DFT results

transition-state theory on HSE06-D3(BJ)//r2SCAN+rVV10 run on amorphous Si3N4 with 4.3 NH2 and 4.3 NH per nm², reaction OctPO3H2 → C8H18O3P* + H* (by O-H scission, opening one of the surface's Si-N bonds; OctPO3H2 = octylphosphonic acid), 2.33 nm² cell, gas at 10 Pa (remark: r2SCAN+rVV10 missed its lab check on sticking probabilities; a higher saddle may lie on the way; its edge-sharing tetrahedra may be unusually reactive; one patch of a glass that a learned potential made; the slab has a lower form) finished: log10 of the rate constant of the reaction from the adsorbed state in s⁻¹ (250 °C) = 10.7
transition-state theory on rev-vdW-DF2//r2SCAN+rVV10 run on amorphous SiO2 with 4.1 OH per 100 Å² of surface, reaction Mo(cht)(CO)3 → Mo(cht)(CO)2* + CO (Mo(cht)(CO)3 = tricarbonyl(cycloheptatriene)molybdenum) at a full inhibitor layer of butylphosphonic acid (bound by BuPO3H2 + OH* → PC4H10O3* + H2O; 3.4 per nm²), less one molecule per cell,, 1.45 nm² supercell, gas pressure 10 Pa (remark: not checked against measurements; a spectator ligand has slipped on or left its metal; from a constrained structure, not a true saddle; one patch of a glass that a learned potential made; the slab has a lower form; with estimated vibrations) finished: log10 of the rate constant of the reaction from the adsorbed state in s⁻¹ (250 °C) = -8.8